Computed values

[r²SCAN] zinc-blende SiGe [F-43m], interstitial B, an ordered alloy, charge -1, Cs symmetry, local vibrational mode: the 5th highest of 5 found about its light atoms, in a phonon gap (remark: the defect has a further local mode, which wasn't calculated; may depend on the cell's size and k-points): share of the mode's kinetic energy (on a Si 2.06 Å from the defect's B) = 0.35, share of the mode's kinetic energy (on the defect's B) = 0.12, share of the mode's kinetic energy (on a nearby Ge, the higher in share of 2 such) = 0.07, share of the mode's kinetic energy (on a nearby Ge, the lower in share of 2 such) = 0.07, share of the mode's kinetic energy (on a Si 2.03 Å from the defect's B, the higher in share of 2 such) = 0.06, share of the mode's kinetic energy (on a Si 2.03 Å from the defect's B, the lower in share of 2 such) = 0.05